Compound, Symmetry, System, Theory, Remark, Result
Sc₂SeTe₂, -, "sheet, uniaxially strained in-plane by +2.4%, normal to a shortest lattice vector, remaining dimensions unchanged", MACE-MPA-0 (machine-learned potential), -, "energy relative to the unstrained cell 3.429 meV/atom; uniaxial stress, positive in tension 1.561 N/m"
orthorhombic Mo₂SSe₃, "Pmn2₁, #31", -1.6% isotropic strain within the (001) plane, GFN1-xTB (tight binding), doubtful: it relaxed to a cell whose proportions differ from the given one's by over 8%, "hole mass (harmonic mean over directions) 1.484 m_e; energy relative to the unstrained cell 5.151 meV/atom; mean in-plane stress, positive in tension -2.702 GPa"